Simulation summary

Ga3AlN2AsP in Cm, #8 was studied in DFT-LDA, where its minimum distance from N to its nearest neighbors equals 1.945 Å and its distance from N to its farthest first-shell neighbor equals 2.042 Å.